Simulation summary

manganese niobium telluride (MnNb3Te6) (P6_322)
functional: r2SCAN+rVV10
unsigned on-site spin magnetic moment (Mn, w/ SOC): 4.19 μ_B

Rh3In2Sn intermetallic (P-3m1)
functional: DFT (r2SCAN)
unsigned on-site spin magnetic moment (Rh, w/ SOC): 0.29 μ_B
net spin moment with SOC: 0.91 μB per formula unit

barium zinc americium oxide (Ba2ZnAmO6) (Fm-3m)
functional: DFT (r2SCAN)
unsigned on-site spin magnetic moment (Am, w/ SOC): 3.03 μ_B

MnPt3Zn2 intermetallic (P4/mmm)
functional: DFT (r2SCAN)
unsigned on-site spin magnetic moment (Mn, w/ SOC): 4.03 μ_B

HfMn2Ga4 (I4/mmm)
functional: DFT (r2SCAN)
unsigned on-site spin magnetic moment (Mn, w/ SOC): 3.24 μ_B

uranium zirconium sulfide (UZrS4) (C2/m)
functional: r2SCAN+rVV10
unsigned on-site spin magnetic moment (U, w/ SOC): 1.72 μ_B
net spin moment with SOC: 1.90 μB per formula unit

bismuth chromium niobium oxide (BiCrNbO6) (Cmm2)
functional: r2SCAN+U
unsigned on-site spin magnetic moment (Cr, w/ SOC): 2.40 μ_B

Ba2CrTaS6 (Fm-3m)
functional: DFT (r2SCAN)
unsigned on-site spin magnetic moment (Cr, w/ SOC): 2.66 μ_B

Ba8PdAu2Zn intermetallic (P2/m)
functional: DFT (r2SCAN)
unsigned on-site spin magnetic moment (Zn, w/ SOC): 0.21 μ_B

lanthanum magnesium tungsten oxide (La2MgWO6) (P-1)
functional: r2SCAN+U
unsigned on-site spin magnetic moment (W, w/ SOC): 0.87 μ_B

MgRh2Pt8 intermetallic (C2/m)
functional: DFT (r2SCAN)
unsigned on-site spin magnetic moment (Rh, w/ SOC): 0.22 μ_B
net spin moment with SOC: 0.85 μB per formula unit

CmSb3O9 (Cmcm)
functional: DFT (r2SCAN)
magnitude of the Cm spin magnetic moment with spin-orbit coupling: 6.32 μ_B